DFT results

Calculations on a (111) slab of Ba₂OsH₆ in Fm3̄m, No. 225 (13.8 Å film) with PBEsol yield a specific surface energy of 0.4 J/m2. Calculations on a (110) slab of WMo₂Cr in F4̄3m, No. 216 (4.3 Å film) with PBEsol+SOC (remark: doubtful: it includes the strain energy of another functional's geometry) yield a specific surface energy of 3.2 J/m2. Calculations on V2CoNi2Si4 in P3m1 with PBEsol yield a wavenumber of the lowest-lying optical phonon at the Brillouin zone centre (negative if imaginary) of 119.8 cm^-1. Calculations on zinc at the copper position (Zn(Cu)) (5-fold site) in Sr₂Cu₃InSn₄ in P4̄m2, No. 115 (1 in 12) with PBEsol+D3(BJ) (remark: doubtful: it includes the strain energy of another functional's geometry) yield a substitution energy of 0.0 eV.